Q: What does DFT (r2SCAN) give for BN (P6_3mc) (wurtzite-type, stretched along [2-1-10] with transverse and shear stresses relaxed to zero)?
A: The bond distance r_B–N (bond with the largest elongation, ε_tensile = 0%) is 1.561 Å, the bond distance r_B–N (bond with the largest elongation, ε_tensile = 1%) is 1.570 Å, the bond distance r_B–N (bond with the largest elongation, ε_tensile = 2.5%) is 1.584 Å, the bond distance r_B–N (bond with the largest elongation, ε_tensile = 5%) is 1.609 Å, the bond distance r_B–N (bond with the largest elongation, ε_tensile = 7.5%) is 1.635 Å and the bond distance r_B–N (bond with the largest elongation, ε_tensile = 10%) is 1.663 Å.